{"compound": "a-HfO2 with a surface OH coverage of 6.7 per nm²", "system": "MoCl5 adsorbed on a full inhibitor layer of bis(dimethylamino)dimethylsilane (bound by SiMe2(NMe2)2 + H* → SiC4H12N* + C2H7N; 1.7 per nm²), less one molecule per cell,, slab cell with a surface area of 1.19 nm²", "method": "transition-state theory on optB88-vdW//r2SCAN+rVV10", "remark": "not checked against measurements; its electronic state is in doubt; one patch of a glass that a learned potential made; with estimated vibrations", "Arrhenius activation energy of molecular desorption at 400 °C [eV]": 0.99, "log10 of the first-order rate constant for molecular desorption in s⁻¹ at 250 °C": 9.5, "log10 of the first-order rate constant for molecular desorption in s⁻¹ at 400 °C": 11.7, "log10 of the first-order rate constant for molecular desorption in s⁻¹ at 550 °C": 13.0}